r²SCAN gives Sc$_{2}$CrBe$_{3}$ [P6$_{3}$/mmc] a formation energy from the elements of 0.00 eV/atom.